Calculated properties

Task: estimate the r²SCAN result for an O vacancy with added 2 H near the interface of SiO2 on the polar faces of 4H-SiC (model 3) (0.8 Å inside the amorphous SiO2 layer from interface 1, which it forms with the Si face ((0001)) of 4H-SiC) (remark: one site in one model; not checked against measurements).
Answer: binding energy (positive if bound) relative to 2 separate atoms of interstitial H 5.0 Å into the amorphous SiO2 (Fermi level at the VBM of 4H-SiC) 1.57 eV, binding energy (positive if bound) relative to 2 separate atoms of interstitial H 5.0 Å into the amorphous SiO2 (Fermi level at mid-gap of 4H-SiC) 3.33 eV and binding energy (positive if bound) relative to 2 separate atoms of interstitial H 5.0 Å into the amorphous SiO2 (Fermi level at the CBM of 4H-SiC) 1.81 eV